Calculated properties

Formula & Symmetry & Case & Method & Average electron effective mass [m0] \\
\hline
monoclinic ScSbSe$_3$ & P2$_1$/m & under biaxial strain of -0.8% in the (001) plane & r2SCAN+D3(BJ) & 0.70 \\